| Formula | Space group | Functional | Remark | Result |
|---|---|---|---|---|
| K₃InBr₄ (potassium indium bromide) | I4/mmm, #139 | HSE06 | - | calculated least direct gap 3.00 eV; calculated band gap with spin-orbit coupling 2.90 eV |
| Y-Rh-Ir compound Y₂RhIr | P4/mmm, #123 | r2SCAN | - | states at Fermi level with spin-orbit coupling 0.43 per eV per atom; cohesive energy with spin-orbit coupling 5.82 eV/atom |
| ZnCoIrO₆ (zinc cobalt iridium oxide) | P3̄1c, #163 | r2SCAN+U | - | electrons per atom (filled shells, O 2p) 4.8; band centre from the Fermi level (filled shells, O 2p) -3.70 eV |
| Ca₄YSe₅ (calcium yttrium selenide) | I4/m, #87 | r2SCAN+rVV10 | metallic, and in good metals electrons carry most of the heat | bulk over shear modulus 1.49; longitudinal sound speed 5.17 km/s; transverse sound speed 3.08 km/s; mean sound speed 3.41 km/s; Debye temperature 347 K; minimum lattice thermal conductivity 0.74 W/(m K) |
| Ba-In compound Ba₅In | P4/mmm, #123 | r2SCAN | - | plasma frequency 1.63 eV; rms Fermi velocity 3.82 ×10⁵ m/s; resistivity times mean free path 82.3 ×10⁻¹⁶ Ω m²; lowest plasma frequency 0.07 eV; highest plasma frequency 1.99 eV; resistivity times mean free path along best axis 55.0 ×10⁻¹⁶ Ω m² |
| HfGeS4 | Cmc21 | r2SCAN+rVV10 | - | hole mass (along c) 0.30 m_e; hole mass (along b) 0.90 m_e; hole mass (along a) 1.2 m_e |
| Y6Ge3TeSe2 | C2/m | r2SCAN+rVV10 | - | elastic constant (C44) 67.9 GPa; elastic constant (C55) 41.6 GPa; elastic constant (C66) 35.7 GPa; elastic constant (C15) 14.1 GPa; elastic constant (C25) -5.9 GPa; elastic constant (C35) -7.3 GPa |
| Nb₄GaC₂S | P6̄m2, #187 | r2SCAN | - | interband ε2 (3 eV) 14; interband ε2 (5 eV) 9.7 |
| Ni₆GeSi | P4/mmm, #123 | r2SCAN | - | mean Bader basin volume (Ni) 10.4 Å³; mean Bader basin volume (Ge) 12.5 Å³; mean Bader basin volume (Si) 10.9 Å³ |
| MgTi₃V₅O₁₆ (magnesium titanium vanadium oxide) | P1, #1 | r2SCAN+U | - | elastic constant (C24) -1.5 GPa; elastic constant (C25) 3.5 GPa; elastic constant (C26) -5.7 GPa; elastic constant (C34) -2.5 GPa; elastic constant (C35) -4.5 GPa; elastic constant (C36) -2.5 GPa |
| Mo₃SeCl₇ | P3m1, #156 | r2SCAN+U+rVV10 | - | mean electron mass 2.00 electron masses |
| Tl₂USnS₄ (thallium uranium tin sulfide) | P2/m, #10 | r2SCAN+rVV10 | - | distance to the next valence band of its spin 0.13 eV |
| Ba-Mg-Al-Sn compound Ba₂MgAl₃Sn₄ | P4̄m2, #115 | r2SCAN | - | resistivity times mean free path along worst axis 255 ×10⁻¹⁶ Ω m² |
| Cs₂GaNpCl₆ (cesium gallium neptunium chloride) | Fm3̄m, #225 | r2SCAN+rVV10 | - | net moment 0.00 μB per atom |
| Zn3Ga3Al2 | P-1 | r2SCAN | - | permittivity at 633 nm (ε1) -44; permittivity at 633 nm (ε2) 34 |
| Mg₂CdO₃ (magnesium cadmium oxide) | Cc, #9 | r2SCAN shifted to the HSE06 gap | - | refractive index at long wavelengths 1.81; electronic permittivity 3.28; refractive index at 589 nm 1.87; birefringence at long wavelengths 0.015; birefringence at 589 nm 0.015; Abbe number 18 |